Compound & Symmetry & Method & Result \\
\hline
PbCo$_2$SbO$_6$ & #146 & r²SCAN+U shifted to the HSE06 gap & ordinary index n$_o$ at 589 nm (E ⊥ c) 2.20; n (E ∥ c, λ = 589 nm) 2.17 \\
HgIn$_4$I$_2$Br$_2$ & #12 & r²SCAN+rVV10 shifted to the HSE06 gap & refractive index at 589 nm at 5° to the c axis 2.94; refractive index at 589 nm for light polarized along b 3.59; refractive index at 589 nm for light polarized almost perpendicular to the bc plane 3.58 \\
Li2HfO3 & C2/c & r²SCAN shifted to the HSE06 gap & refractive index at 589 nm for light polarized almost perpendicular to the bc plane 1.89; refractive index at 589 nm for light polarized along b 1.91; refractive index at 589 nm at 5° to the c axis 1.95 \\
K$_2$LiReO$_4$ & #82 & r²SCAN shifted to the HSE06 gap & ordinary index n$_o$ at 589 nm (E ⊥ c) 1.98; n (E ∥ c, λ = 589 nm) 1.89 \\
MgZnW$_2$N$_4$ & #164 & r²SCAN shifted to the HSE06 gap & ordinary index n$_o$ at 589 nm (E ⊥ c) 3.74; n (E ∥ c, λ = 589 nm) 2.89 \\
Ac$_2$SeF$_4$ & #166 & r²SCAN shifted to the HSE06 gap & ordinary index n$_o$ at 589 nm (E ⊥ c) 1.99; n (E ∥ c, λ = 589 nm) 1.98 \\
C$_{12}$H$_{12}$Br$_2$CdN$_2$ & #15 & r²SCAN+rVV10 shifted to the HSE06 gap & refractive index at 589 nm at 24° to the c axis 1.68; refractive index at 589 nm for light polarized along b 1.93; n(589 nm) at 43° from the a axis 2.08 \\
RhPS & Pca21 & r²SCAN shifted to the HSE06 gap & refractive index along the a axis at 589 nm 4.33; refractive index at 589 nm for light polarized along b 4.37; n (E ∥ c, λ = 589 nm) 4.31 \\
K3ICl2 & P-3m1 & r²SCAN shifted to the HSE06 gap + spin-orbit coupling & ordinary index n$_o$ at 589 nm (E ⊥ c) 1.65; n (E ∥ c, λ = 589 nm) 1.66 \\
CeCa$_2$Cl$_8$ & C2/m, #12 & r²SCAN+rVV10 shifted to the HSE06 gap & refractive index at 589 nm for light polarized along b 1.90; refractive index at 589 nm at 32° to the c axis 1.98; n(589 nm) at 14° from the a axis 2.04 \\
CsFeOsO$_6$ & #149 & r²SCAN+U shifted to the HSE06 gap & ordinary index n$_o$ at 589 nm (E ⊥ c) 2.88; n (E ∥ c, λ = 589 nm) 2.35 \\
Ba$_2$CuWO$_6$ & #12 & r²SCAN shifted to the HSE06 gap & refractive index at 589 nm for light polarized almost perpendicular to the bc plane 2.08; refractive index at 589 nm for light polarized along b 2.16; refractive index at 589 nm at 7° to the c axis 2.21 \\
RbNaMgO$_2$ & #15 & r²SCAN shifted to the HSE06 gap & refractive index at 589 nm for light polarized along b 1.67; refractive index at 589 nm at 58° to the c axis 1.69; n(589 nm) at 26° from the a axis 1.70 \\
CaGe$_2$VO$_7$ & #5 & r²SCAN+U shifted to the HSE06 gap & refractive index at 589 nm at 40° to the c axis 1.94; refractive index at 589 nm for light polarized along b 1.95; n(589 nm) at 31° from the a axis 2.03 \\
Np2NCl3 & C2/m & r²SCAN shifted to the HSE06 gap & RI at 589 nm (vibration direction 32° from b) 2.35; n(589 nm) at 21° from the a axis 2.61; refractive index at 589 nm at 49° to the c axis 2.92 \\
CrNbO4 & C2/m & r²SCAN+U shifted to the HSE06 gap & refractive index at 589 nm at 5° to the c axis 2.11; n(589 nm) at 40° from the a axis 2.25; RI at 589 nm (vibration direction 30° from b) 2.26 \\